Calculated properties

WC run on C15 LaRu2 finished: density of states within about 0.4 eV of the Fermi energy = 1.452 states/eV per atom
GGA-PBE run on rock-salt lanthanum monoselenide, neutral interstitial C atom, 32-site supercell finished: density of states within about 0.4 eV of the Fermi energy = 0.502 states/eV per atom
r2SCAN meta-GGA run on Y5Pb3 (P6_3/mcm), neutral vacancy on the Pb sublattice, 32-site supercell finished: density of states within about 0.4 eV of the Fermi energy = 0.691 states/eV per atom
r2SCAN meta-GGA run on TaNb3Co8 (R3m) finished: density of states within about 0.4 eV of the Fermi energy = 1.397 states/eV per atom